{"compound": "BaAlCr2O8", "space_group": "P1, No. 1", "method": "r²SCAN+U", "energy above hull (E_hull) [meV/atom]": 80, "density [g/cm3]": 3.92}